According to HSE06 hybrid DFT, V2TaSn (space group Cmcm) (remark: without LO-TO splitting) has a highest optical phonon frequency at Γ of 293 cm⁻¹.

At the HSE06+D3(BJ) level, Te4As3PI4 (space group P3m1) (+0.8% uniaxial strain along [1-100]) shows a computed VBM–CBM gap of 1.34 eV.

According to GGA-PBEsol, Nb5VN3 (space group Cm) has a density of states within about 0.4 eV of the Fermi energy of 0.483 states/eV per atom, a Hill shear modulus of 135.9 GPa, a Young's modulus E in the Hill approximation of 350.1 GPa, a highest Gamma-point phonon wavenumber of the calculated cell of 631.8 cm⁻¹, a mixing energy relative to Nb2N and V2N in the P-31m structure of 33.45 meV/atom and a Hill-averaged Poisson ratio of 0.288.

At the HSE06 hybrid DFT level, NbMo2SiC4 (space group P3m1) shows a computed VBM–CBM gap of 0.00 eV.

At the r2SCAN meta-GGA level, CdHgZn2Se4 (space group R3m) shows a CBM effective mass of 0.07 m_0.

According to GGA-PBEsol, MgZnHf4In6 (space group C2/m) has a formation energy from the elements of -0.22 eV atom⁻¹.

According to GGA-PBEsol, WRu2Cu (space group Pmmm) has a ħω_p,c of 2.892 eV, an orientation-averaged ρλ product of 13.99 10⁻¹⁶ Ω m², an in-plane ρ_0 × λ (⊥ c) of 11.02 10⁻¹⁶ Ω m², a c-axis resistivity scaling figure of merit (ρ_0λ) of 30.37 10⁻¹⁶ Ω m², a Hill-averaged Poisson ratio of 0.333 and an aggregate compressional wave velocity V_P of 5.617 km s⁻¹.

According to HSE06 hybrid DFT, Sr2PdAl3 (space group P-6m2) has a formation energy from the elements of -0.43 eV atom⁻¹.

According to HSE06 hybrid DFT, Cu3Au2Sn (space group C2/m) (-3% (010) biaxial strain) has a mean atomic volume of 15.7 Å3/atom.

At the r2SCAN meta-GGA level, Ac4N2Te3 (space group C2/m) shows a hole effective mass (harmonic mean over directions) of 1.244 m_0, a Hill shear modulus of 20.64 GPa, a Young's modulus E in the Hill approximation of 52.90 GPa, a Hill-averaged Poisson ratio of 0.281 and an aggregate compressional wave velocity V_P of 3.003 km s⁻¹.

At the HISS+SOC level, HgBe2S2Se (space group R3m) (remark: without LO-TO splitting) shows a highest optical phonon frequency at Γ of 618 cm⁻¹.

At the GGA-PBEsol level, SrBa3S4 (space group P4/mmm) shows a second-order elastic constant C13 of 17.85 GPa, a second-order elastic constant C33 of 108.0 GPa, a second-order elastic constant C44 of 19.46 GPa, a Hill-averaged Poisson ratio of 0.260, an aggregate compressional wave velocity V_P of 4.451 km s⁻¹ and a S-wave velocity of the polycrystalline material of 2.535 km s⁻¹.